Computed values

PBEsol+D3 gives K$_{4}$AuI$_{2}$Cl in P2/m a volume of 37.1 Å³ per atom.

PET-OMat-S (machine-learned potential) gives VCr$_{3}$B$_{2}$ in Fmm2 (ε_[001] = +0.8%, uniaxial) a frequency of the lowest Γ-point optical mode (negative values denote imaginary frequencies) of -169.8 1/cm.